Calculated properties

Task: estimate the r²SCAN+rVV10 result for a 6-atom Ru cluster on bare tetragonal W2N(001), of the β-Mo2N type (unreacted with the surface) (remark: this method missed its lab check; a larger cell may hold a lower, longer shape; rests on an intact structure that is metastable against reacting with the surface; the slab's magnetism may be an artefact; the surface is metastable, as it has a lower form; the flat form isn't level).
Answer: energy of the heaped or upright form less the flat-lying form 0.12 eV

Task: estimate the transition-state theory on optB88-vdW//r²SCAN+rVV10 result for the reaction [C4H9S]* + HfCl4 → Cl* + [C4H9S]HfCl3 at a full inhibitor layer of butanethiol (bound by BuSH → C4H9S* + ½ H2; 5.4 per nm²) on clean (111) surface of platinum (cell footprint 1.67 nm², gas pressure set to 10 Pa) (remark: not checked against measurements; from a constrained structure, not a true saddle; the products lie above the transition state; with estimated vibrations).
Answer: activation energy of the reaction from the adsorbed state, from the local Arrhenius slope at 250 °C 2.10 eV, log10 of the surface reaction rate constant relative to the adsorbed state, k in s⁻¹, T = 250 °C -7.8 and log10 of the reactive sticking coefficient at 250 °C -20.5

Task: estimate the PBE0-D3(BJ)/SMD//B3LYP-D4 result for Si nitride Si-N bond cleavage by OH⁻ (Si(OH)<sub>2</sub>F-NHSiH<sub>3</sub> cluster, aqueous phase) (3 extra explicit H2O, [etchant] = 1 M, associative pathway) (remark: this method missed its lab check; the change with temperature is unreliable; ωB97M-V's Si-N barriers are far below those from measured etch rates).
Answer: log10 of the per-bond transition state theory rate in s⁻¹ at 80 °C in 1 M etchant 4.5

Q: What does rev-vdW-DF2 on r²SCAN+rVV10 geometries give for the reaction Si-O + NH3 → Si-NH2 + H-O of one molecule with one Si-O bond in 7 at.% F-doped silica glass (SiOF) modeled as Si<sub>36</sub>F<sub>8</sub>O<sub>68</sub> (single typical site: bond length 1.62 Å, Si under attack with 4 O neighbors, departing O with 2 Si neighbors and a bond angle of 142°) (remark: not checked against measurements; the glass is a bond-switching model; other bonds change too)?
A: The energy of the unreacted molecule adjacent to the bond vs. the isolated molecule and guest-free glass is -0.26 eV.

Q: What does HSE06 on r²SCAN geometries give for an O atom (bonded to 2 In and 1 Zn; to 2 In and 2 Zn without the defect; 2.41 Å from the defect) at an O vacancy holding two H (charge 0; as two H on metals; the missing O was bonded to 1 In and 3 Zn; nearest metals Zn at 1.8 Å, In at 2.1 Å, Zn at 2.1 Å, Zn at 2.6 Å and Zn at 3.5 Å) in amorphous In-Ga-Zn oxide (In:Ga:Zn = 1:1:2) (remark: such values missed their lab check; a learned potential made the glass)?
A: The nuclear quadrupole coupling constant C_Q of ¹⁷O is 4.19 MHz.

Task: estimate the CCSD(T)//ωB97X-D3(BJ) result for the bimolecular gas-phase exchange In(CH<sub>3</sub>)<sub>3</sub> + SiH<sub>2</sub>Cl<sub>2</sub> → InH(CH<sub>3</sub>)<sub>2</sub> + SiHCl<sub>2</sub>CH<sub>3</sub> (remark: not checked against measurements).
Answer: 298 K reaction enthalpy -32.6 kJ/mol

Task: estimate the r²SCAN result for interstitial Si in amorphous W<sub>4</sub>N (optimized from starting points in the largest free-volume pockets, avg. over sites) (remark: a learned potential made the glass).
Answer: Bader partial charge of silicon at the transition state of the lowest-activation-energy hop 0.52 e, Si Bader volume in the transition state for the lowest-barrier migration hop 11.0 Å³, Si magnetic moment at the saddle point of the easiest hop 0.0 μB and first-neighbor distance of Si at the saddle of the hop with the lowest activation energy 1.92 Å

Q: What does B2GP-PLYP-D3(BJ)//ωB97X-D3(BJ) give for the gas-phase dissociative electron attachment e⁻ + SnHF → SnF⁻ + H (remark: not checked against measurements)?
A: The minimum energy thermochemically required for the reaction at 0 K is 1.41 eV.